Simulation summary

Calculations on Zr4Re2N (Fd-3m) with DFT-r2SCAN yield a K0 of 194 GPa. With DFT-r2SCAN, we obtain for Sr2MgZn4Si3 (P-4m2) a ⟨q_Bader⟩(Sr) of 1.35 e, a ⟨q_Bader⟩(Mg) of 1.45 e, a ⟨q_Bader⟩(Zn) of -0.33 e and a ⟨q_Bader⟩(Si) of -0.94 e.